DFT results

* Pt4Ge3Si3 (space group P-6m2), neutral Ge vacancy (7-fold site), 30-atom cell: PBE density of electronic states g(E) within roughly 0.4 eV on either side of the Fermi level 0.335 states/eV per atom
* rhombohedral Mg$_{2}$GeSiO$_{6}$ (space group R3, #146), substitutional Au on the Mg site (Au$_\text{Mg}$) (site 2 of 2), 1/8 substitution: PBEsol lattice parameter a 4.890 Å, c lattice constant 13.85 Å, average distance from the dopant site to its 6 nearest neighbors 2.264 Å, volume change per atom 2.788 %